Computed values

When monoclinic Fe3Pt5Co2 (P2/m) is calculated with BEEF-vdW, the heat of formation is -0.18 eV/atom.